Crystal  Space group  System  Theory  Remark  Result
CaIrSn2  Cmcm  +3% shear strain between [010] and [001]  DFT (PBEsol)  -  near-Fermi-level density of states (DOS, window half-width ≈ 0.2 eV) 0.371 states/eV per atom; strain-induced change in total energy 2.742 meV atom⁻¹; shear stress 1.336 GPa
Hf2CoSi2  C2/m  -  r2SCAN meta-GGA  -  near-Fermi-level density of states (DOS, window half-width ≈ 0.2 eV) 0.600 states/eV per atom
NbSn<sub>2</sub>Se<sub>2</sub>S<sub>4</sub>  C2/m, No. 12  (001)-plane biaxial strain: -0.75%  rVV10  -  near-Fermi-level density of states (DOS, window half-width ≈ 0.2 eV) 0.311 states/eV per atom; strain-induced change in total energy 0.760 meV atom⁻¹; mean in-plane stress σ<sub>∥</sub> (positive = tensile) -0.690 GPa
Sc<sub>2</sub>O  P6<sub>3</sub>mc, No. 186  -  r2SCAN meta-GGA  -  near-Fermi-level density of states (DOS, window half-width ≈ 0.2 eV) 0.900 states/eV per atom
In<sub>4</sub>NP<sub>2</sub>Sb  Pm, No. 6  -  optPBE-vdW  -  near-Fermi-level density of states (DOS, window half-width ≈ 0.2 eV) 0.187 states/eV per atom
YCuGa  C2/m  -  HSE12s+SOC  -  near-Fermi-level density of states (DOS, window half-width ≈ 0.2 eV) 0.434 states/eV per atom
Ag4Al3  I4mm  +1.2% biaxial strain in the (001) plane  DFT (PBEsol)  doubtful  near-Fermi-level density of states (DOS, window half-width ≈ 0.2 eV) 0.394 states/eV per atom
CrV<sub>2</sub>WN<sub>4</sub>  P-6m2, No. 187  uniaxial strain ε = +1.5% along [0001]  DFT (PBEsol)  -  near-Fermi-level density of states (DOS, window half-width ≈ 0.2 eV) 0.541 states/eV per atom; strain-induced change in total energy 4.671 meV atom⁻¹; σ<sub>uniaxial</sub> (tensile > 0) 11.78 GPa
Ga<sub>5</sub>N<sub>2</sub>AsSb<sub>2</sub>  I-4m2, No. 119  -  r2SCAN meta-GGA  -  near-Fermi-level density of states (DOS, window half-width ≈ 0.2 eV) 0.153 states/eV per atom
Fe<sub>2</sub>CoAlC  P4/mmm, No. 123  -  DFT-LDA  -  near-Fermi-level density of states (DOS, window half-width ≈ 0.2 eV) 0.953 states/eV per atom; electron spin polarization in an energy window around E<sub>F</sub> -10.53 %; maximum site-projected spin moment 0.242 μ_B
Pt<sub>4</sub>Cu<sub>3</sub>Ag<sub>2</sub>  Imm2, No. 44  at the lattice parameters of Rh<sub>4</sub>Cu<sub>3</sub>Ag<sub>2</sub>  mBEEF  -  near-Fermi-level density of states (DOS, window half-width ≈ 0.2 eV) 0.660 states/eV per atom
YPdGeSi  Cmcm  +0.5% biaxial strain in the (010) plane  r2SCAN meta-GGA  -  near-Fermi-level density of states (DOS, window half-width ≈ 0.2 eV) 0.279 states/eV per atom; strain-induced change in total energy 0.257 meV atom⁻¹; mean in-plane stress σ<sub>∥</sub> (positive = tensile) 0.473 GPa